Simulation summary

GeHSeF (P21, no. 4) was studied in DFT-r2SCAN, where its density equals 3.80 g cm⁻³, its decomposition energy ΔEd (compound minus competing phases) equals 51 meV per atom and its cohesive energy of the solid equals 3.30 eV/atom. NbMoSi4 (P4/mmm, no. 123) was studied in r2SCAN+rVV10, where its density equals 6.00 g cm⁻³, its decomposition energy ΔEd (compound minus competing phases) equals 62 meV per atom, its cohesive energy of the solid equals 5.81 eV/atom and its total density of states (TDOS) at EF equals 0.21 per eV per atom. Ba2TiOF6 (Cc, no. 9) was studied in DFT-r2SCAN, where its density equals 4.89 g cm⁻³, its decomposition energy ΔEd (compound minus competing phases) equals 7 meV per atom and its cohesive energy of the solid equals 5.67 eV/atom. Ti3Os (Pm-3n, no. 223) was studied in DFT-r2SCAN, where its density equals 8.87 g cm⁻³, its cohesive energy of the solid equals 5.86 eV/atom and its total density of states (TDOS) at EF equals 1.12 per eV per atom. Within DFT-r2SCAN, Cs2TlAlF6 (Fm-3m, no. 225) is found to have a density of 5.49 g cm⁻³, a decomposition energy ΔEd (compound minus competing phases) of -18 meV per atom and a cohesive energy of the solid of 4.44 eV/atom. HfCo3BeB (P-6m2, no. 187) was studied in DFT-r2SCAN, where its density equals 9.87 g cm⁻³, its decomposition energy ΔEd (compound minus competing phases) equals 65 meV per atom, its cohesive energy of the solid equals 5.44 eV/atom and its total density of states (TDOS) at EF equals 0.44 per eV per atom. LiLaSb2 (P4/nmm, no. 129) was studied in r2SCAN+rVV10, where its density equals 6.10 g cm⁻³, its decomposition energy ΔEd (compound minus competing phases) equals -30 meV per atom, its cohesive energy of the solid equals 3.92 eV/atom and its total density of states (TDOS) at EF equals 0.20 per eV per atom. Within DFT-r2SCAN, KPd2In (Pnma, no. 62) (ISPIN = 1) is found to have a density of 6.48 g cm⁻³, a cohesive energy of the solid of 3.13 eV/atom and a total density of states (TDOS) at EF of 0.197 per eV per atom. Ni4Pt2GaTe2 (I4mm, no. 107) was studied in DFT-r2SCAN, where its density equals 11.09 g cm⁻³, its decomposition energy ΔEd (compound minus competing phases) equals 86 meV per atom, its cohesive energy of the solid equals 4.38 eV/atom and its total density of states (TDOS) at EF equals 0.54 per eV per atom. chlorine oxide trifluoride (P-1, no. 2) was studied in r2SCAN+rVV10, where its density equals 2.53 g cm⁻³, its decomposition energy ΔEd (compound minus competing phases) equals 19 meV per atom and its cohesive energy of the solid equals 1.95 eV/atom. Ti2WS8 (Pm) was studied in rev-vdW-DF2, where its density equals 4.31 g cm⁻³. Within BEEF-vdW, half-Heusler LuAuSn is found to have a density of 10.79 g cm⁻³ and a total density of states (TDOS) at EF of 0.07 per eV per atom. Within r2SCAN+D4, ZnGaSe2 (P3m1) is found to have a density of 5.08 g cm⁻³ and a decomposition energy ΔEd (compound minus competing phases) of 90 meV per atom. Within DFT-r2SCAN, InSbO3 (R3m, no. 160) is found to have a density of 5.99 g cm⁻³, a decomposition energy ΔEd (compound minus competing phases) of 78 meV per atom and a cohesive energy of the solid of 4.24 eV/atom. BaHgIn3 (I4mm, no. 107) was studied in r2SCAN+rVV10, where its density equals 7.88 g cm⁻³, its decomposition energy ΔEd (compound minus competing phases) equals -10 meV per atom, its cohesive energy of the solid equals 2.70 eV/atom and its total density of states (TDOS) at EF equals 0.37 per eV per atom. CsLiHfF6 (P312, no. 149) was studied in DFT-r2SCAN, where its density equals 4.31 g cm⁻³ and its cohesive energy of the solid equals 5.23 eV/atom.